crystal & space group & system & functional & result \\
\hline
rhombohedral MoNb$_{3}$S$_{8}$ & R3m & (0001) biaxial strain, ε$_{∥}$ = +3%, ε$_{⊥}$ = 0 & rVV10 & lowest optical phonon at the zone centre (negative if imaginary) 85.56 cm⁻¹ \\
orthorhombic AlCuSc$_{2}$ & Amm2 & - & HSE06 hybrid DFT & lowest optical phonon at the zone centre (negative if imaginary) 137.2 cm⁻¹ \\
orthorhombic Al$_{2}$GaNP$_{2}$ & Imm2 & at a pressure of 1.5 GPa & r2SCAN meta-GGA & lowest optical phonon at the zone centre (negative if imaginary) 145.9 cm⁻¹; mean lattice thermal conductivity at 300 K 29.33 W/(m K); mean lattice thermal conductivity at 300 K with a single isotope of each element 29.92 W/(m K) \\
Ba2CuNiO4 & C2/m & -2% biaxial strain in the (001) plane & DFT (PBEsol) & lowest optical phonon at the zone centre (negative if imaginary) 38.19 cm⁻¹ \\
monoclinic GaO$_{3}$Sc & C2/m & - & SevenNet-0+D3(BJ) (machine-learned potential) & lowest optical phonon at the zone centre (negative if imaginary) -193.8 cm⁻¹ \\
orthorhombic RbTe & Pbam & - & r2SCAN meta-GGA & lowest optical phonon at the zone centre (negative if imaginary) 26.67 cm⁻¹ \\
Ag2POF5 & Imm2 & - & DFT (PBEsol) & lowest optical phonon at the zone centre (negative if imaginary) -32.96 cm⁻¹ \\
tetragonal osmium disilicide (OsSi$_{2}$) & P4/mmm & - & DFT (PBEsol) & lowest optical phonon at the zone centre (negative if imaginary) 185.8 cm⁻¹ \\